Simulation summary

At the transition-state theory on r2SCAN+rVV10 (no better than guessing on published processes) level, the initial uptake of tetrakis(dimethylamido)hafnium after the inhibitor iodoethane (100 Pa; a layer with a one-molecule gap in each cell wherever it stays) on clean Ru(0001) vs. amorphous HfO2 with 6.7 OH/nm² (at 10 Pa precursor) (remark: this method missed its lab check on sticking probabilities; first steps on ideal surfaces, not a film's selectivity; one patch of a glass that a learned potential made; this approach missed its lab check on selectivity; uptake on HfO2 may be too low; uptake on Ru(0001) may be too high) shows a log10 of the ratio of the uptake rate on Ru(0001) to that on HfO2 at 150 °C of -0.8 and a log10 of the ratio of the uptake rate on Ru(0001) to that on HfO2 at 250 °C of -2.4.